Calculated properties

crystal  space group  system  theory  remark  result
non-crystalline In–Ga–Zn oxide with [In]:[Ga]:[Zn] = 1:2:1  -  Ga atom (bonded to 4 O at 1.81 to 1.94 Å), undefected host, quenched structure no. 6  LAK on r²SCAN geometries  such values missed their lab check; a learned potential made the glass  quadrupole coupling C_Q of ⁷¹Ga 18.4 MHz
non-crystalline In–Ga–Zn oxide with [In]:[Ga]:[Zn] = 3:1:1  -  O atom (bonded to 2 In and 1 Zn; 2.91 Å from the defect) at an O vacancy (charge +2; the missing O was bonded to 3 In and 1 Zn; nearest metals In at 2.2 Å, In at 2.4 Å, Zn at 2.7 Å, In at 2.7 Å and Zn at 2.9 Å)  DFT (r2SCAN)  such values missed their lab check; a learned potential made the glass  quadrupole coupling C_Q of ¹⁷O 5.42 MHz; field-gradient asymmetry η 0.28
GeO<sub>2</sub>/Ge(001) interface with a nearby oxygen vacancy  -  z = 2.7 Å into a-GeO<sub>2</sub> (z = 0 at interface 1), bonding neighbors: 2 Ge  hybrid DFT (HSE06)  one site in one model; a metastable level; includes a wider rearrangement of the stack; the carrier is trapped on other atoms nearby; its rebonding leaves an atom further out short of a bond; not converged with the cell's size; a charge may be bound only by the small cell; this method missed its lab check  vertical level above valence band of Ge (charge -1 to -2) 0.63 eV; relaxation energy after the vertical transition (charge -1 to -2) 0.38 eV; mass-weighted displacement ΔQ between the charge states (-1/-2) 5.2 amu^½ Å
C  Fd-3m  Al on C's site next to a vacancy of C, charge 0, spin 1/2, about Cs symmetry, nucleus: C with 3 C at 1.51 to 1.52 Å and 1 Al at 2.06 Å, with the most spin  hybrid DFT (HSE06)  -  isotropic ¹³C hyperfine coupling a 112 MHz; axial ¹³C hyperfine coupling b (A∥ = a + 2b) 35.1 MHz; net spin on the atom (in its Voronoi cell) 0.311 electrons; net s spin on the atom (in its PAW sphere) 0.021 electrons; net p spin on the atom (in its PAW sphere) 0.192 electrons
the gas-phase reaction Sc(OAc)3 → Sc(OAc)2 + OAc  -  -  a collision-limit estimate on r²SCAN-D4//PBE0-D3(BJ)  not checked against measurements  log10 of an upper bound on the high-pressure rate constant in s⁻¹ (200 °C) -38.3; log10 of an upper bound on the high-pressure rate constant in s⁻¹ (300 °C) -28.2; log10 of an upper bound on the high-pressure rate constant in s⁻¹ (400 °C) -21.0
CF<sub>2</sub>* on rutile GeO<sub>2</sub>(110) fluorinated with 5.6 on-top and 5.6 bridging F per nm²  -  coverage 0.93 per nm², reacted: CF3 (with F from the surface, on Ge)  r²SCAN+rVV10  not checked against measurements; depends on the slab's thickness; other products may be lower  reactive adsorption energy from the gas (negative if exothermic) -1.38 eV
amorphous ternary oxide containing gallium and zinc in a mole ratio of 2 to 1  -  O atom (bonded to 2 Ga and 1 Zn; 3.35 Å from the defect) at an O vacancy (charge +2; the missing O was bonded to 2 Ga and 1 Zn; nearest metals Ga at 1.9 Å, Ga at 2.1 Å, Zn at 2.5 Å, Ga at 3.4 Å and Ga at 3.5 Å)  HSE06 on r²SCAN geometries  such values missed their lab check; a learned potential made the glass  quadrupole coupling C_Q of ¹⁷O 6.28 MHz
bare SnO<sub>2</sub>(110) in the rutile structure  -  ordered monolayer of the amine C18H39N (R-NH2 → RNH2*, R = octadecyl), surface density 3.11 molecules per nm², 2 in each cell  rev-vdW-DF2  this kind of calculation missed its lab check; sensitive to the slab's thickness; such changes were mostly too negative  change in work function on coating (the step in the vacuum level, with no band bending) -2.42 eV
zircon-type HfSiO<sub>4</sub>  -  Ta interstitial migration, path: the lowest for long-range travel along one line, charge +2  DFT-PBEsol  a rival form or path lies close; the supercell may bias an open shell's anisotropy; not checked against measurements  lowest principal value of the saddle's elastic dipole less the ground state's orientation average (positive if it expands the crystal) -8.5 eV; middle principal value of the saddle's elastic dipole less the ground state's orientation average (positive if it expands the crystal) 3.1 eV; highest principal value of the saddle's elastic dipole less the ground state's orientation average (positive if it expands the crystal) 7.2 eV
non-crystalline In–Ga–Zn oxide with [In]:[Ga]:[Zn] = 3:2:1  -  O atom (of those within 4 Å) whose 1s level changes most at interstitial H (charge -1)  r²SCAN ΔSCF  not checked against measurements; a learned potential made the glass; without the cell's charged background, about 0.2 eV higher per unit of positive charge; some sites aren't minima in HSE06; some sites include a lasting rearrangement of the glass; most sites probably have a lower form  core-level O 1s binding-energy shift (relative to its element's mean in the defect-free film, mean over 32 sites) -0.23 eV; core-level O 1s binding-energy shift (relative to its element's mean in the defect-free film, lowest of 32 sites) -0.87 eV; core-level O 1s binding-energy shift (relative to its element's mean in the defect-free film, highest of 32 sites) 0.75 eV; core-level O 1s binding-energy shift (relative to its element's mean in the defect-free film, mean over the 7 sites where it's bonded to 2 In and 1 Ga) -0.21 eV; core-level O 1s binding-energy shift (relative to its element's mean in the defect-free film, mean over the 5 sites where it's bonded to 2 In and 2 Ga) -0.03 eV; core-level O 1s binding-energy shift (relative to its element's mean in the defect-free film, mean over the 6 sites where it's bonded to 3 In and 1 Zn) -0.43 eV
In at the [1-10] Σ11 (113) symmetric tilt grain boundary in bcc Mo  -  solute at the Mo site with the most free volume, 1 atom per 0.99 nm²  DFT (r2SCAN)  this method missed its lab check  segregation energy from a substitutional site in bulk Mo (negative if bound) -1.53 eV
cubic Y2O3  Ia-3  Si on Y's site next to Zr on Y's site, in its lowest form at each charge  DFT (r2SCAN)  the supercell may bias an open shell's anisotropy; not checked against measurements  slope of the formation energy with tensile biaxial strain in the (001) plane (charge -1, Fermi level at the valence band top, minimum over orientations) -68 meV/%; slope of the formation energy with tensile biaxial strain in the (001) plane (charge -1, Fermi level at the valence band top, maximum over orientations) 85 meV/%; slope of the formation energy with tensile strain under uniaxial stress along [110] (charge -1, Fermi level at the valence band top, minimum over orientations) -45 meV/%; slope of the formation energy with tensile strain under uniaxial stress along [110] (charge -1, Fermi level at the valence band top, maximum over orientations) 98 meV/%
WC  P-6m2  substitutional Ga on the C site  DFT (r2SCAN)  not checked against measurements  solution energy (against bulk Ga and diamond) 6.01 eV
Ge(111), with one H on each top Ge atom  -  etch step (*Ge)SiCl3 + HF(g) → *GeH + SiCl3F(g) (HF breaking the last Si-Ge back bond), 1.25 nm² cell  r²SCAN+rVV10  -  Si-F distance at the transition state (a bond that the reaction forms) 1.88 Å; Ge-H distance at the transition state (a bond that the reaction forms) 1.81 Å; F-H distance at the transition state (a bond that the reaction breaks) 1.22 Å; Si-Ge distance at the transition state (a bond that the reaction breaks) 2.74 Å; lower bound on the transition state's imaginary frequency 958 cm-1
Ga/F co-doped SrZrO<sub>3</sub> perovskite (1 Ga replacing Zr and 1 F replacing O per 8 f.u.)  -  stress-free P1 cell, most stable ordering found, pseudocubic frame with a ≤ b ≤ c  DFT-PBEsol  not checked against measurements; the cell is polar, so this may be a frozen ferroelectric's response; includes local shifts around the defects  ionic polarization from formal charges 1.4 μC/cm²
W vacancy near the interface of amorphous HfO<sub>2</sub> on monolayer WSe<sub>2</sub>  -  in monolayer WSe<sub>2</sub>, 3.2 Å from interface 2, coordinated by 6 Se  r²SCAN+rVV10  one site in one model; the carrier is trapped on other atoms nearby; not converged with the cell's size; the same calculation in HSE06 missed its lab check  transition level above valence band of monolayer WSe2 (-3/-4) 1.14 eV